r2SCAN meta-GGA gives a neutral Sn antisite on the Zr site (SnZr) (8-fold site) in zirconium tin carbide (Zr₅Sn₃C) (P6₃/mcm, #193) (calculated in a cell of 36 atoms) a mean outward shift of the defect site's first shell of neighbours of 0.040 Å and a largest shift of a host atom of 0.093 Å.

r2SCAN meta-GGA predicts that a neutral Cu-site vacancy (VCu) (10-fold site) in La-Ni-Cu compound LaNiCu₂ (R3m, #160) (calculated in a cell of 32 atoms) has a mean outward shift of the defect site's first shell of neighbours of -0.018 Å and a largest shift of a host atom of 0.249 Å.

HSE06 hybrid DFT gives a neutral Zn-on-Be antisite in BeZnSe2 (Pmc21) (32-atom cell) a mean outward shift of the defect site's first shell of neighbours of 0.177 Å and a largest shift of a host atom of 0.183 Å.

HSE06 hybrid DFT predicts that a neutral S-site vacancy (VS) (2-fold site) in calcium tin sulfide (CaSn₂S₄) (Ama2, #40) (calculated in a cell of 28 atoms) has a mean outward shift of the defect site's first shell of neighbours of -0.461 Å and a largest shift of a host atom of 0.725 Å.